| Compound | Symmetry | Functional | Remark | Result | expt. |
|---|---|---|---|---|---|
| PdSi$_2$YZn | I$\bar{4}$m2 | DFT (r2SCAN) | - | shear modulus 70.4 GPa; Young's modulus 177 GPa | - |
| FeVSb2O8 | P2 | r2SCAN+U | the magnetic order is undecided | largest atomic moment 3.92 μB; magnetisation 0.27 T; lead of parallel spins over the best other order -92 meV per magnetic atom | - |
| Ho$_2$O$_3$ | R$\bar{3}$c | DFT (r2SCAN) | 4f levels left out | theoretical band gap 4.95 eV | Ho2O3 (Ia-3): band gap = 5.3 eV |
| GeH2Br2 | C2/c | hybrid DFT (HSE06) | - | theoretical least direct gap 5.21 eV | - |
| B$_2$LuMn$_2$ | I4/mmm | DFT (PBE) | - | theoretical band gap 0.00 eV | - |
| KMn2(CN2)N | P4/mmm | DFT (r2SCAN) | - | spin polarisation of a current along its best direction 0.0 %; largest altermagnetic splitting 0.00 eV; mean altermagnetic splitting 0.000 eV; lead of the best altermagnetic order over the best other -28.4 meV per magnetic atom | - |
| Rb2HfIrO6 | Fm-3m | DFT (r2SCAN) | - | net magnetic moment 0.00 μB/atom | - |
| ThNiSn | P63mc | DFT (r2SCAN) | - | formation energy -0.63 eV/atom | - |
| BiCaCs | P4/nmm | hybrid DFT (HSE06) | - | theoretical band gap 1.65 eV | - |
| B$_2$Mg$_2$Rh | Cmmm | DFT (r2SCAN) | - | shear modulus 86 GPa; Young's modulus 211 GPa | - |
| BeH$_3$Na | Pna2$_1$ | DFT (r2SCAN) | - | theoretical band gap 5.64 eV | - |
| AgBSe$_4$Tl$_2$ | P$\bar{1}$ | r2SCAN+rVV10 | - | formation energy -0.26 eV/atom | - |
| Ca2YF7 | C2/c | DFT (PBEsol) | - | formation energy -3.98 eV/atom | - |
| LiPd$_7$ | Fm$\bar{3}$m | DFT (PBE) | - | volume 15.0 Å³/atom | - |
| TaVW4Ga2 | P-4m2 | DFT (r2SCAN) | - | theoretical band gap 0.00 eV | - |
| BiNaSr | P$\bar{6}$2m | r2SCAN+rVV10 | - | net magnetic moment 0.00 μB/atom | - |